Simulation summary

With HSE06, we obtain for a N monovacancy in beta-Si3N4 (charge +2, spin 1/2, on the N site with 3 Si at a mean 1.73 Å, about Cs symmetry, nucleus: N with 3 Si at 1.68 to 1.76 Å, 3.79 Å from the atom with the most spin, mean of 2 alike) (remark: this charge is never the stable one) an a_iso(¹⁴N) of 4.06 MHz, a ¹⁴N dipolar HFCC A_dip (A∥ = A_iso + 2A_dip) of 1.13 MHz, a ¹⁴N nuclear quadrupole coupling constant of -2.19 MHz, an asymmetry parameter of the electric-field-gradient (EFG) tensor of 0.26, a Voronoi atomic spin population ρ of 0.021 electrons and a s contribution to the site's PAW-sphere spin magnetisation of 0.002 electrons.